First-principles data

r2SCAN+rVV10 gives a S-for-O substitution (5-fold site) in orthorhombic perovskite KNbO3 (16.7% S doping) a theoretical largest energy gap near the Fermi level of 1.153 eV and a theoretical highest occupied to lowest unoccupied eigenvalue gap of 1.153 eV.
PBEsol predicts that KIrF6 [R-3m] (remark: without LO-TO splitting) has a maximum zone-center phonon frequency (no LO-TO splitting) of 650 1/cm.